compound  space group  system  measured  theory  remark  result
orthorhombic barium metatitanate  -  -4.5% equibiaxial strain in (010)  BaTiO3 (P4mm): band gap 3.2 eV (undoped)  DFT (r2SCAN)  -  calculated band gap 2.75 eV
Li5V8O16  P-1  -  -  PBE+U  -  formation energy -2.46 eV per atom
Ta3Mo2VC6  Pm  -1.5% biaxial strain in the (100) plane  -  DFT (PBE)  -  longest distance from C to its first shell of neighbours 2.321 Å; strain normal to the (100) plane 1.223 %
Ti7V  P-6m2  -1% biaxial strain in the (0001) plane  -  DFT (PBEsol)  -  strain normal to the (0001) plane 0.989 %
hafnium vanadium oxide HfVO₄  Cmmm  +1.5% strain applied along the [001] axis  -  DFT (PBEsol)  -  lattice constant a 6.480 Å; lattice constant b 6.563 Å; lattice constant c 3.127 Å; density 7.329 g/cm³; mean distance to the nearest neighbour 1.952 Å; shortest distance from V to its first shell of neighbours 1.900 Å
cadmium aluminum lead carbide Cd₃Al₂Pb₃C₂  P-6m2  at a pressure of 3 GPa  -  r²SCAN+D3(BJ)  -  calculated band gap 0.00 eV
LiPb2ReO6  Fm-3m  -  -  rSCAN  doubtful; without LO-TO splitting  highest zone-center phonon 833 cm⁻¹
barium strontium manganese oxide BaSrMn₂O₆  P-6m2  +1.2% strain applied along the [1-100] axis  -  DFT (r2SCAN)  not the ground state  largest spin moment on one atom 2.807 μB; energy relative to the unstrained cell 0.699 meV/atom; uniaxial stress, positive in tension 1.661 GPa